At the r2SCAN+rVV10 level, FrAs2 (C2/m) shows a zz component of the Fr electric-field-gradient tensor in its principal axis system of -21.0 ×10²¹ V/m² and an asymmetry parameter η of the Fr EFG tensor of 0.84.
According to r²SCAN, In₉Ni₄Nd₁₁ (Cmmm, orthorhombic) has a zz component of the Ni electric-field-gradient tensor in its principal axis system of 6.99 ×10²¹ V/m², an asymmetry parameter η of the Ni EFG tensor of 0.57, a magnitude of e²qQ/h at the Ni site of 27.4 MHz and a highest ν_NQR(Ni) of 14.4 MHz.
According to r²SCAN, Nb₉O₂₅As (C2, monoclinic) has a zz component of the As electric-field-gradient tensor in its principal axis system of 4.68 ×10²¹ V/m², an asymmetry parameter η of the As EFG tensor of 0.00, a magnitude of e²qQ/h at the As site of 35.2 MHz and a highest ν_NQR(As) of 17.6 MHz.
At the r²SCAN level, Pd₆CaSb₄ (P6̄m2, hexagonal) shows a zz component of the Ca electric-field-gradient tensor in its principal axis system of -1.15 ×10²¹ V/m², an asymmetry parameter η of the Ca EFG tensor of 0.00, a magnitude of e²qQ/h at the Ca site of 1.14 MHz and a highest ν_NQR(Ca) of 0.244 MHz.
At the r²SCAN level, BaNb₂O₁₁As₂ (R3̄m, rhombohedral) shows a zz component of the Ba electric-field-gradient tensor in its principal axis system of -6.73 ×10²¹ V/m², an asymmetry parameter η of the Ba EFG tensor of 0.00, a magnitude of e²qQ/h at the Ba site of 38.4 MHz, a highest ν_NQR(Ba) of 19.2 MHz, a zz component of the Nb electric-field-gradient tensor in its principal axis system of -0.93 ×10²¹ V/m² and an asymmetry parameter η of the Nb EFG tensor of 0.00.
According to r2SCAN+rVV10, Bi₂Ba₄As (C2/m, monoclinic) has a zz component of the Bi electric-field-gradient tensor in its principal axis system of 54.3 ×10²¹ V/m², an asymmetry parameter η of the Bi EFG tensor of 0.26, a magnitude of e²qQ/h at the Bi site of 554 MHz, a highest ν_NQR(Bi) of 91.9 MHz, a zz component of the As electric-field-gradient tensor in its principal axis system of 6.64 ×10²¹ V/m² and an asymmetry parameter η of the As EFG tensor of 0.04.
At the r²SCAN level, Ir₂La₅Ge (I4/mcm, tetragonal) shows a zz component of the Ge electric-field-gradient tensor in its principal axis system of -2.87 ×10²¹ V/m², an asymmetry parameter η of the Ge EFG tensor of 0.00, a magnitude of e²qQ/h at the Ge site of 13.6 MHz and a highest ν_NQR(Ge) of 2.27 MHz.
At the r²SCAN level, BaSi₇N₁₀ (Pc, monoclinic) shows a zz component of the Ba electric-field-gradient tensor in its principal axis system of -6.13 ×10²¹ V/m², an asymmetry parameter η of the Ba EFG tensor of 0.18, a magnitude of e²qQ/h at the Ba site of 35.0 MHz and a highest ν_NQR(Ba) of 17.6 MHz.
At the r2SCAN+rVV10 level, La₃AsS₆ (Cmc2₁, orthorhombic) shows a zz component of the As electric-field-gradient tensor in its principal axis system of -12.2 ×10²¹ V/m², an asymmetry parameter η of the As EFG tensor of 0.33, a magnitude of e²qQ/h at the As site of 91.4 MHz and a highest ν_NQR(As) of 46.5 MHz.
At the r²SCAN level, La3Zn4Si2 (C2/m) shows a zz component of the Si electric-field-gradient tensor in its principal axis system of -1.78 ×10²¹ V/m² and an asymmetry parameter η of the Si EFG tensor of 0.10.
At the r2SCAN+rVV10 level, C₄H₄O₂N₂ (P2₁/c, monoclinic) shows a zz component of the O electric-field-gradient tensor in its principal axis system of 25.4 ×10²¹ V/m², an asymmetry parameter η of the O EFG tensor of 0.54, a magnitude of e²qQ/h at the O site of 15.7 MHz, a highest ν_NQR(O) of 4.48 MHz, a zz component of the N electric-field-gradient tensor in its principal axis system of 3.45 ×10²¹ V/m² and an asymmetry parameter η of the N EFG tensor of 0.22.
At the r²SCAN level, ScMgZn11 (C2/m) shows a zz component of the Sc electric-field-gradient tensor in its principal axis system of 1.05 ×10²¹ V/m², an asymmetry parameter η of the Sc EFG tensor of 0.57, a magnitude of e²qQ/h at the Sc site of 5.58 MHz, a highest ν_NQR(Sc) of 1.15 MHz, a zz component of the Mg electric-field-gradient tensor in its principal axis system of 0.78 ×10²¹ V/m² and an asymmetry parameter η of the Mg EFG tensor of 0.62.